Computed values

We ran a mean-field microkinetic model on RPBE//rev-vdW-DF2 (worse than guessing on published processes) on thermal ALD of Ru on Ru(0001) from Ru(CH2CHCH2)2(cod), then chd (doses: 10 Pa for 2 s then 100 Pa for 10 s, with 5 s purges, chd: 1,3-cyclohexadiene, cod: 1,5-cyclooctadiene) (remark: this model missed its lab check; the model has no sink for the precursor's carbon, so any that stays limits growth; no growth of Ru, with solid C favoured; that may be false, as this functional puts deposition too far uphill) and found that its net Ru GPC at 200 °C is 0.00 atoms/nm², its net Ru GPC at 300 °C is 0.00 atoms/nm² and its net Ru GPC at 400 °C is 0.00 atoms/nm².